Computed values

[DFT-r2SCAN] MgAl2TiO6 (R3): nearest neighbours (Al–O) = 1.84 Å, nearest neighbours (Ti–O) = 1.90 Å, nearest neighbours (Mg–O) = 2.00 Å
[DFT-r2SCAN] Sc₄NiAu₃ (#123): nearest neighbours (Sc–Ni) = 2.78 Å, nearest neighbours (Sc–Au) = 2.91 Å
[r2SCAN+rVV10] Cs₂Ba₂US₆ (#12): nearest neighbours (U–S) = 2.57 Å, nearest neighbours (Ba–S) = 3.11 Å, nearest neighbours (Cs–S) = 3.47 Å
[DFT-r2SCAN] ErBiGeO5 (Pbca): nearest neighbours (Ge–O) = 1.74 Å, nearest neighbours (Bi–O) = 2.15 Å, nearest neighbours (Er–O) = 2.27 Å
[DFT-r2SCAN] Rb₄ZnH₆ (#8): nearest neighbours (Zn–H) = 1.65 Å, nearest neighbours (Rb–H) = 2.68 Å
[r2SCAN+U] SrLa₂Mn₂O₇ (#107): nearest neighbours (Mn–O) = 1.92 Å, nearest neighbours (La–O) = 2.28 Å, nearest neighbours (Sr–O) = 2.46 Å
[DFT-r2SCAN] LiCe4Ge4 (Pnma): nearest neighbours (Ge–Ge) = 2.54 Å, nearest neighbours (Li–Ge) = 2.80 Å, nearest neighbours (Ce–Ge) = 3.02 Å
[DFT-r2SCAN] La₃Ni₈Ag (#160): nearest neighbours (Ni–Ni) = 2.50 Å, nearest neighbours (La–Ni) = 2.84 Å, nearest neighbours (Ni–Ag) = 2.88 Å
[DFT-r2SCAN] TlAgTiF6 (P3): nearest neighbours (Ti–F) = 1.87 Å, nearest neighbours (Ag–F) = 2.45 Å, nearest neighbours (Tl–F) = 2.76 Å
[r2SCAN+U] CeCo(PO₄)₂ (#12): nearest neighbours (P–O) = 1.53 Å, nearest neighbours (Co–O) = 2.05 Å, nearest neighbours (Ce–O) = 2.39 Å
[DFT-r2SCAN] VGaAsO (#129): nearest neighbours (V–O) = 2.06 Å, nearest neighbours (Ga–As) = 2.51 Å
[DFT-r2SCAN] Fe3Sn7 (Im-3m): nearest neighbours (Fe–Fe) = 2.58 Å, nearest neighbours (Fe–Sn) = 2.69 Å, nearest neighbours (Sn–Sn) = 2.87 Å
[r2SCAN+U] cobalt(II) carbonate (#63): nearest neighbours (C–O) = 1.28 Å, nearest neighbours (Co–O) = 2.10 Å
[DFT-r2SCAN] BiVSe₂ (#5): nearest neighbours (V–Se) = 2.44 Å, nearest neighbours (Bi–Se) = 2.88 Å
[r2SCAN+rVV10] Ag₆Br₅Cl (#156): nearest neighbours (Ag–Cl) = 2.62 Å, nearest neighbours (Ag–Br) = 2.69 Å
[DFT-r2SCAN] ScZr₂N₃ (#164): nearest neighbours (Sc–N) = 2.27 Å, nearest neighbours (Zr–N) = 2.28 Å